Mg1 N1 Ti2 (space group C2/m, monoclinic); DFT-r2SCAN; density of states within about 0.2 eV of the Fermi level 0.688 states/eV per atom; mean Fermi velocity 2.456 10⁵ m/s
TiRhCuSn (space group F-43m); DFT-r2SCAN; formation energy -0.48 eV per atom
FeRh4AuGa2 (space group P4/mmm); DFT-PBEsol; volume 13.9 Å³ per atom
Fe1 Ge3 Ir4 Sr2 (space group P4̄m2, tetragonal); v2-sregTM; magnetic moment 0.33 μB per atom
Hg2 S2 Sn1 Te1 (space group I4/mmm, tetragonal), under 4.5 GPa; DFT-HSE06; computed band gap 0.00 eV
WAl8 (space group I4/mmm); MN12-L; density of states within about 0.2 eV of the Fermi level 0.469 states/eV per atom
As1 Ba1 Ca1 H1 (space group P6₃mc, hexagonal), same cell size and shape as BaCaPH; DFT-r2SCAN; shear modulus (Hill average) 17.60 GPa; Young's modulus (Hill average) 46.03 GPa; elastic constant C11 72.11 GPa; elastic constant C12 33.48 GPa; elastic constant C13 32.48 GPa
Ag1 Au1 Ba2 F2 Te2 (space group P4̄m2, tetragonal); HLE16; hole mass (harmonic mean over directions) 0.773 m_e
Cu4 Ni3 Ru1 (space group Cmm2, orthorhombic); DFT-PBEsol; volume 11.3 Å³ per atom
C₂₀H₂₀S₂ (space group P1̄, triclinic); evGW0@r²SCAN; computed smallest direct gap 4.806 eV
Ag5 Pt3 (space group P4/mmm, tetragonal); r²SCAN+rVV10 (remark: doubtful); density of states within about 0.2 eV of the Fermi level 0.681 states/eV per atom
Cd1 F4 Sr1 (space group I4₁/a, tetragonal); SevenNet-l3i5 (machine-learned potential); lowest optical phonon at the zone centre (negative if imaginary) 50.54 cm⁻¹
Ge3 O8 Pb5 (space group I4mm, tetragonal); mBJ; onset of strong absorption (10 per μm) 3.091 eV; reflectance at 589 nm 20.68 %; refractive index at 589 nm 2.667; extinction coefficient at 589 nm 0.032; refractive index at 193 nm 1.664; extinction coefficient at 193 nm 1.530
Ba1 Mo1 Se3 (space group Pm3̄m, cubic); WC; volume 24.8 Å³ per atom
B20 manganese monogermanide, uniaxial ε_[001] = +3%, ε⊥ = 0; HSE12s; magnetic moment 1.63 μB per atom; vs measured: unstrained MnGe (B20, P213): saturation moment per atom = 0.95 μB (in a saturating field, 5 K, approximate; field-induced technical saturation above about 13 T, helimagnet, magnetization curves)
Br3 Ge1 (space group R3̄, rhombohedral); DD-RSH-CAM; computed smallest direct gap 5.548 eV